Calculated properties

Crystal, Symmetry, Method, Remark, E_form [eV per atom]
Ga3NPAs, No. 44, DFT-LDA, doubtful: it includes the strain energy of another functional's geometry, -0.25
Ba5ZnIn2, Pbam, DFT (PBEsol), -, -0.26
MgLa3AlS7, P63, GAM, doubtful: it includes the strain energy of another functional's geometry, -1.49
BiRhSr, No. 11, optB86b-vdW, doubtful: it includes the strain energy of another functional's geometry, -0.49
SnHgK2Te4, No. 121, HSE06 hybrid DFT, -, -0.67
Y3Ca3As2PS3, No. 8, PET-MAD-S 1.6 (machine-learned potential), -, -2.08
4H-barium ruthenate, No. 194, rMS-RPBEl, doubtful: it includes the strain energy of another functional's geometry, -1.66
ordered Mg0.5Zn0.5Te, No. 122, MS-PBEl, doubtful: it includes the strain energy of another functional's geometry, -0.68
Cu4PtRh, No. 123, SCAN+rVV10, doubtful: it includes the strain energy of another functional's geometry, -0.03
Sc3RhNi2Ge3, Amm2, PET-OMat-S (machine-learned potential), -, -0.84
Mo5Ta4Ti, No. 123, DFT (PBEsol), -, -0.16
MoWP2Sb2, No. 8, PET-MAD-S 1.6 (machine-learned potential), -, -0.15
In4CuPt2, No. 166, DFT-LDA, doubtful: it includes the strain energy of another functional's geometry, -0.24
ZnCd2S2Te, No. 44, DFT (PBEsol), -, -0.55
TiZrGe, No. 189, r2SCAN meta-GGA, -, -0.83
Cd2MgSSe2, No. 36, SCAN, doubtful: it includes the strain energy of another functional's geometry, -0.99